Computed values

TaGaCs2Se3S2 in C2
functional: r2SCAN+rVV10
formation energy per atom: -1.23 eV/atom

Bi2Ba8O11 in P2_1/c
functional: r²SCAN
shear modulus: 29 GPa
modulus of elasticity: 75 GPa

ordered Zr0.5Ti0.5O2 in I-4m2, (1 1 2) face
functional: r2SCAN+rVV10
E_surf: 1.26 J/m²

CrTeO6 in P2_1
functional: r2SCAN+rVV10
mean atomic volume: 12.9 Å³/atom

Sc2Te3 in C2/m, (010) surface
functional: the study of adsorption in HSE06 (starting from r2SCAN's structures)
HSE06 adsorption energy of CO: -0.55 eV

Lu2Si2O7 in C2/m, (132) surface
functional: r²SCAN
E_surf: 1.36 J/m²

Hg2SbF6 in P-1, interstitial H
functional: r2SCAN+rVV10, against HSE06's band edges
EC − ED: 0.26 eV
acceptor ionization energy: 0.57 eV
depth of the defect's deepest level from the nearer band edge: 0.26 eV
H⁺ interstitial formation energy at the valence band edge: 0.89 eV

TcPt3 in R-3m
functional: r²SCAN
mean atomic volume: 15.0 Å³/atom

PbBi5O7(NO3)4F in P1, no spin
functional: optB86b-vdW
mean atomic volume: 13.0 Å³/atom

Mn2Co4Cu3KO12 in P321
functional: r2SCAN+U
K0: 93 GPa

HgVO3 in P-1, (10-1) surface
functional: r2SCAN+rVV10
E_surf: 0.57 J/m²

AlAuZn2S4 in C2
functional: r²SCAN
magnetic moment per atom: 0.00 μB/atom